When the reaction Ru(tmm)(CO)3 → Ru(tmm)(CO)2* + CO (Ru(tmm)(CO)3 = tricarbonyl(trimethylenemethane)ruthenium) at a full inhibitor layer of benzoic acid (bound by PhCOOH + NH2* → C7H5O2* + NH3; 4.3 per nm²), less one molecule per cell, on amorphous Si3N4 with 4.3 NH2 and 4.3 NH per nm² (1.16 nm² cell, gas at 10 Pa) is calculated with transition-state theory on rev-vdW-DF2//r²SCAN+rVV10 (remark: not checked against measurements; a higher saddle may lie on the way; from a constrained structure, not a true saddle; its edge-sharing tetrahedra may be unusually reactive; one patch of a glass that a learned potential made; the slab has a lower form; with estimated vibrations), the base-10 logarithm of the per-site net rate in s⁻¹ at 150 °C, assuming no competing reactions is -33.6, the base-10 logarithm of the per-site net rate in s⁻¹ at 250 °C, assuming no competing reactions is -27.2 and the base-10 logarithm of the per-site net rate in s⁻¹ at 350 °C, assuming no competing reactions is -22.9.

When an O atom (bonded to 1 In, 1 Ga and 2 Zn; 2.98 Å from the defect) at an O vacancy holding one H (charge +1; as H on metal; the missing O was bonded to 1 In, 1 Ga and 1 Zn; nearest metals Zn at 1.9 Å, In at 2.2 Å, Zn at 2.7 Å, Ga at 2.9 Å and In at 3.2 Å) in low-density a-InGaZnO4 (ρ = 5.24 g/cm³) is calculated with HSE06 on r²SCAN geometries (remark: such values missed their lab check; a learned potential made the glass), the ¹⁷O quadrupolar coupling constant C_Q is -1.91 MHz.

When amorphous gallium zinc oxide (2:1 Ga:Zn) with one O replaced by N (at an O site with original Ga–O bond lengths of 1.86, 1.92 and 2.02 Å, EF at the CBM, referenced to ½N2 and ½O2) is calculated with hybrid DFT (HSE06) (remark: a learned potential made the glass; not checked against measurements, and a related check on crystals missed; one site in one model; includes a lasting rearrangement of the glass), the E_f (q = +1) is 6.19 eV.

When an F atom (bonded to 3 Ru of the surface; accepting an H bond from F) of reacted F2 (split into HF (with H from the slab, with no bond to the surface) and F (on Ru)) on Ru(0001) with 1 ML of H in fcc sites (surface coverage 0.99 nm⁻²) is calculated with PBEsol ΔSCF on r²SCAN+rVV10 geometries (remark: its lab check passed, but had no case like this; other products may be lower), the F 1s XPS peak position on a Fermi-referenced binding-energy scale calibrated with one measured line is 683.31 eV.

We ran scalar-relativistic Hartree-Fock on a neutral B atom interacting with a neutral In atom in vacuum (head-on approach along the lowest potential curve found, at the stated c.m. energy) (remark: not checked against measurements) and found that its classical turning point at 1 eV is 1.773 Å, its classical turning point at 3 eV is 1.631 Å, its classical turning point at 10 eV is 1.393 Å, its classical turning point at 30 eV is 1.111 Å, its classical turning point at 100 eV is 0.824 Å and its classical turning point at 300 eV is 0.610 Å.

We ran PBE0-D3(BJ)//ωB97X-D3(BJ) on F⁻ production by DEA to gas-phase ReOF3 with ReOF2 as the neutral fragment (remark: not checked against measurements) and found that its Eth (thermochemical, 0 K) is 0.89 eV.

When AlAs (aluminum arsenide) in F-43m (shear plane (111), shear direction [11-2], remaining stresses zero) is calculated with DFT (r2SCAN), the τ_true(γ = 42%) is 6.80 GPa, the τ_true(γ = 45.5%) is 6.80 GPa and the τ_true(γ = 49%) is 6.62 GPa.

When the gas-phase ion-pair formation e⁻ + SiH2(NHtBu)2 → SiH2(NHtBu)⁻ + NHtBu⁺ (rearranged) + e⁻ is calculated with B2GP-PLYP-D3(BJ)//ωB97X-D3(BJ) (remark: not checked against measurements), the Eth (thermochemical, 0 K) is 8.21 eV.

When W in place of Ti at the 180° domain wall on (100) in tetragonal BaTiO3 (with a and b clamped to SrTiO3, charge +2, defect at (0.5, 0.5, 0.5) of the non-polar parent's cell, one defect per 65 Å² of wall, wall moving held flat) is calculated with r²SCAN+rVV10 (remark: not checked against measurements), the DW migration barrier, defect-free, same wall area is 0.296 eV.

We ran rev-vdW-DF2 on the reaction N2H4* → NH2NH* + H* on Mo(110) precovered with 2.7 CH2CHCH2 per nm² (1.12 nm² cell) and found that its length of the breaking N-H bond in the transition state is 1.40 Å, its magnitude of the imaginary frequency at the transition state in the rigid-slab approximation is 1341 cm-1, its transition-state net Bader charge of the adsorbate is -0.43 e and its ZPE correction to the forward barrier is -0.22 eV.

When a Ti atom (bonded to 1 O at 1.85 Å and 5 N at 2.11 to 2.34 Å; 2.0 Å from the defect's centre; in the electrode's outer plane) at an O vacancy (2.0 Å into the monoclinic ZrO2(010) from the electrode's outer plane) in a stack of metal-insulator-metal stack of monoclinic (010) ZrO2 with (001) TiN electrodes and an additional oxygen dose of 5.5 × 10¹⁴ atoms/cm² is calculated with DFT (r2SCAN) (remark: one small model of the interface; includes a wider rearrangement of the stack; atoms move off their sites; the defect has rebonded away from its first site), the Bader partial charge q of titanium (ground state) is 2.06 e.

When Y on the La site in hexagonal lanthanum oxide (total magnetic moment 1 μB for q = +1 and 0 μB for q = 0) is calculated with DD-r²SCAN (remark: the host also self-traps holes; from an extrapolated curve; such barriers missed their lab check, and real ones can be far lower), the hole capture barrier Eb (classical, CCD, initial charge state q = 0) is 0.00 eV and the Marcus barrier for hole capture in charge state 0 is 0.01 eV.

We ran r²SCAN+rVV10 on the etch step CF4(g) → CF3 (on 3 Ti) + F (on 3 Ti) (CF4 breaking its C-F bond) on clean Ti(0001) (cell area 1.19 nm²) (remark: not checked against measurements; r2SCAN+rVV10's magnetism here may be an artefact) and found that its ΔE_ads before reaction (negative if bound) is -0.16 eV and its energy of the product relative to the separated reactants is -3.53 eV.

When an oxygen divacancy in baddeleyite-type hafnium oxide (energetically preferred configuration in each charge state) is calculated with DFT (r2SCAN) (remark: not checked against measurements), the lowest eigenvalue of the elastic dipole tensor in charge state 0 (positive for lattice expansion) is -4.9 eV, the median of the three elastic dipole tensor eigenvalues for the defect with charge 0 (positive when the crystal tends to expand) is -1.7 eV and the P1 in the 0 charge state (elastic dipole principal values ordered P1 ≥ P2 ≥ P3, positive for dilatation of the crystal) is -1.1 eV.

When near-interfacial F_i defect in an a-HfO2/a-InGa3Zn2O8 stack (in a-HfO2, 0.1 Å from interface 1, bonded to 1 Hf + 1 Zn for q = +1 and 2 Hf + 1 Zn for q = -1) is calculated with HISS (remark: one site in one model; the same calculation in HSE06 missed its lab check), the effective correlation energy U for defect charge q = 0 is -0.07 eV.

We ran hybrid DFT (HSE06) on Ir on the Ga site in CuAu-I ordered InGaAs2 (total magnetic moment 0 μB for q = +2 and 1 μB for q = +1) and found that its mass-weighted atomic displacement between the relaxed +2 and +1 charge states is 3.03 amu^½ Å and its maximum atomic displacement between charge states +2 and +1 is 0.12 Å.

We ran r²SCAN + spin-orbit coupling + Boltzmann transport with a constant mean free path on ScNiGa2 in Cmcm (after r2SCAN structural relaxation, unit cell with a < c < b) (remark: the same calculation in r2SCAN missed its lab check) and found that its effective carrier density derived from the magnitude of the averaged Hall coefficient at 295 K is 1.87 ×10²² cm⁻³ and its carrier Hall mobility normalised to a mean free path of 1 nm at 295 K is 2.14 cm²/Vs.

When a zero-bias (short-circuit) wurtzite AlN(0001) capacitor with two LaO-terminated LaNiO3(001) contacts (8 cation planes thick, cubic perovskite LaNiO3 strained to fit the film, abrupt single-domain model, planes counted from the interface that the polarization points away from) is calculated with r²SCAN+rVV10 (remark: not checked against measurements; an electrode reconstructed), the Fermi-level density of states of cation layer 1 is 0.00084 per eV per cation, the Fermi-level density of states of cation layer 2 is 0.00023 per eV per cation, the Fermi-level density of states of cation layer 3 is 3.5e-05 per eV per cation, the Fermi-level density of states of cation layer 4 is 2.4e-05 per eV per cation, the Fermi-level density of states of cation layer 5 is 0.00011 per eV per cation and the Fermi-level density of states of cation layer 6 is 0.00055 per eV per cation.

When the dissociation of gaseous CuH into Cu and H atoms is calculated with CCSD(T)//ωB97X-D3(BJ) (remark: not checked against measurements), the bond cleavage energy at 0 K is 2.74 eV.

When polar orthorhombic (Pca21) HfO2 with Ca on 3.12% of the cation sites and compensating vacancies on 1.56% of the O sites ((001) film, εxx = εyy = -2%, single SQS cell (Hf31CaO63), lowest unconstrained switching pathway found, 32 f.u. switched) is calculated with r²SCAN+rVV10, the transition-state cell volume normalised by the number of cation sites is 32.45 Å³ and the calculated VBM–CBM gap (at the transition state) is 4.19 eV.

We ran DFT (LDA) on Mg-Zr co-doped h-BN-like AlN (8.33% Mg, 8.33% Zr of cation sites), constrained to be planar (unstressed, disorder represented by a single Al40Mg4Zr4N48 quasirandom cell) (remark: not checked against measurements) and found that its unit-cell edge length a is 3.335 Å and its c-axis lattice parameter is 4.193 Å.

When the Ni interstitial in 3C-silicon carbide is calculated with hybrid DFT (HSE06) (remark: a lower state may be missing; a further charge may be stable; this method missed its lab check), the maximum stable charge state, q_max is 1 e and the lowest charge state that is stable is 0.00 e.

When F-43m 3C-SiC with 1.56% Ga occupancy of the Si site (7.6×10²⁰ cm⁻³) (periodically repeated neutral dopants, lattice constants fixed at the undoped r2SCAN values, no SOC) is calculated with LAK on r²SCAN geometries (remark: the same calculation in HSE06 missed its lab check), the m_opt (pristine host, rigid-band model, equal hole density) is 0.692 m0 and the ħω_p (unscreened, undoped host in the RBA, equal hole density) is 1.23 eV.

We ran r²SCAN on HSE06 geometries on an oxygen–indium divacancy in bixbyite indium oxide (charge 0, spin 1/2, on the In site with 6 O at a mean 2.19 Å, about C1 symmetry, nucleus: In with 6 O at 2.13 to 2.25 Å, 2.25 Å from the atom with the most spin) (remark: this charge is never the stable one; the sign means little, as η is near 1) and found that its CQ(¹¹⁵In) is 156 MHz.